DFT results

[r²SCAN] YZr2Ga (Cmcm): unit-cell edge length a = 4.312 Å, b lattice parameter = 20.71 Å, lattice constant c = 4.243 Å, density = 5.978 g/cm3, ⟨dNN⟩ = 3.006 Å, shortest interatomic distance d_min = 2.982 Å
[r²SCAN] Zn4P6N12Se (I-43m), As-on-N substitution (As_N), 1 of 24 replaced: unit-cell edge length a = 8.315 Å, average distance from the dopant site to its 2 nearest neighbors = 2.173 Å, relative change in mean atomic volume = 3.252 %